Calculated properties

| crystal | space group | method | remark | mixing enthalpy with respect to I-42m In3GaSe4 and I-42m Al3GaSe4 [meV atom⁻¹] |
|---|---|---|---|---|
| Al2GaInSe4 | I222 | GGA-PBEsol | doubtful: the cell and its end members may not have kept one structure | -63.50 |
| AlGaIn2Se4 | I222 | PET-OMat-S (machine-learned potential) | doubtful: the cell and its end members may not have kept one structure | 88.08 |